Computed values

Formula & Space group & Theory & Result \\
\hline
Br8 Ce1 Rb1 Zn2 & R$\bar{3}$ & r2SCAN+U & spacing between the uppermost valence band and the next one of like spin 0.27 eV; ΔE to VB top of opposite spin 0.27 eV \\
Ac6 O12 Pu1 & R$\bar{3}$ & r2SCAN meta-GGA & calculated direct gap E$_{g}$^dir 0.99 eV; calculated band gap with SOC 0.87 eV \\